With PBEsol, we obtain for the (010) surface plane of orthorhombic intermetallic Hf2Nb3 (space group Fmmm) (7.4 Å film) a N(E) within ~0.2 eV of EF of 1.553 states/eV per atom.
Calculations on the (100) surface plane of orthorhombic intermetallic Fe3Co (space group Pmma) (4.0 Å film) with PBEsol yield a N(E) within ~0.2 eV of EF of 1.085 states/eV per atom, a spin polarisation near the Fermi level of -50.38 % and a maximum site-projected spin moment of 2.703 Bohr magnetons.
Calculations on the (001) surface of RuNi2Si6 (space group Immm) (5.8 Å film) with r2SCAN yield a N(E) within ~0.2 eV of EF of 0.481 states/eV per atom.
With PBE, we obtain for the (110) surface plane of tetragonal intermetallic WAl4 (space group I4/m) (9.3 Å film) a N(E) within ~0.2 eV of EF of 0.504 states/eV per atom.
Calculations on the (001) surface of CoPdSi2 (space group P21) (9.2 Å film) with PBEsol yield a N(E) within ~0.2 eV of EF of 0.565 states/eV per atom.
Calculations on rhombohedral intermetallic MgAl7 (space group R-3m) with PBEsol yield a N(E) within ~0.2 eV of EF of 0.380 states/eV per atom.
With PBEsol, we obtain for orthorhombic intermetallic WMo2 (space group Fmmm) a N(E) within ~0.2 eV of EF of 0.570 states/eV per atom and a ⟨vF⟩ of 7.346 10⁵ m/s.
With r2SCAN, we obtain for the (10-10) surface plane of beta-Pt2Si (16.9 Å film) a N(E) within ~0.2 eV of EF of 0.217 states/eV per atom.
Calculations on the (11-20) surface plane of rhombohedral titanium chromium carbide (TiCrC2) (space group R-3m) (8.8 Å film) with r2SCAN (remark: doubtful) yield a N(E) within ~0.2 eV of EF of 0.417 states/eV per atom.
Calculations on the (10-10) surface of hexagonal FeTe (space group P63/mmc) (7.1 Å film) with PBE yield a N(E) within ~0.2 eV of EF of 1.295 states/eV per atom, a spin polarisation near the Fermi level of -36.41 % and a maximum site-projected spin moment of 2.209 Bohr magnetons.
Calculations on a (11-20)-oriented film of strontium aluminum silicide (SrAl2Si2) (about 8 Å thick (on the ordered crystal's own axes), with Y for the outermost Sr) with r2SCAN (remark: doubtful) yield a N(E) within ~0.2 eV of EF of 0.471 states/eV per atom.
With PBE, we obtain for YCo2Ge2 (space group I4/mmm) a N(E) within ~0.2 eV of EF of 0.595 states/eV per atom.
With rev-vdW-DF2, we obtain for orthorhombic zirconium silicide (ZrSi2) (space group Fddd) a N(E) within ~0.2 eV of EF of 0.345 states/eV per atom.
Calculations on the (010) surface plane of monoclinic iron nickel boride (FeNiB2) (space group P2_1/m) (9.0 Å film) with PBE (remark: doubtful) yield a N(E) within ~0.2 eV of EF of 0.443 states/eV per atom.
Calculations on a (001)-oriented film of vanadium boride (VB) (about 9 Å thick) with PBEsol yield a N(E) within ~0.2 eV of EF of 0.464 states/eV per atom.
With PBE+D3, we obtain for the (010) surface plane of orthorhombic copper zinc sulfide (CuZnS2) (space group Pmc2_1) (6.5 Å film) a N(E) within ~0.2 eV of EF of 0.905 states/eV per atom.